{"formula": "Sr-doped 180° (010) domain wall (Sr on the Hf site) in the polar orthorhombic Pca2_1 phase of HfO2", "case": "tetragonal order reversed and polar layers in registry across the DW (local Pbca structure), defect charge -2, site (0, 0, 0) of the nonpolar reference cell, 1 defect/106 Å² of DW", "xc": "r2SCAN+rVV10", "shortest bond of Sr (at its best place at the wall) [Å]": 2.26, "Bader charge of Sr (at its best place at the wall) [e]": 1.58, "shortest bond of Sr (in its preferred domain) [Å]": 2.25, "Bader charge of Sr (in its preferred domain) [e]": 1.58}